First-principles data

We ran HSE06 (relaxed in HSE06) on interstitial H in amorphous InGaZnO4 of low density (5.24 g/cm³) (remark: a learned potential made the glass; not checked against measurements; the RPA puts such levels lower in energy) and found that its std. dev. among sites of the +1/-1 transition energy level (only hydride sites kept for q = -1) is 0.19 eV.